Calculated properties

* WAlO4 (Cmmm), Sb substituting for W, 1 in 4: r²SCAN lattice parameter along the a axis 6.323 angstrom, lattice parameter b 6.585 angstrom, c-axis length 2.900 angstrom, ⟨d⟩ from the doped site to its 6 NNs 1.986 angstrom, relative change in mean atomic volume 1.289 %
* KP (P212121), (100) surface, 6.0 Å film: PBEsol+D3(BJ) EA 1.69 eV